Calculated properties

We ran r²SCAN+rVV10//rev-vdW-DF2 on the reaction Ru(dmbd)(CO)3* → Ru(CH3C(CH2)C(CH2)CH2)(CO)3* + H* on Ru(10-15) (dmbd: 2,3-dimethylbutadiene) (remark: the same calculation in rev-vdW-DF2 missed its lab check; it probably has a faster way to split; only an estimate, as no saddle converged) and found that its activation barrier from the adsorbed reactant is 0.49 eV and its energy of the transition state relative to the gas-phase reactant is -4.28 eV.
We ran RPBE//rev-vdW-DF2 on the reaction Mo((CH3)3CN)2(N(CH3)2)2* → Mo((CH3)3CN)(N(CH3)2)2* + (CH3)3CN* on Mo(110) precovered with 9.1 H per nm² (1.75 nm² cell) (remark: the reactant is unbound in this method, so this means little) and found that its activation barrier from the adsorbed reactant is 0.46 eV.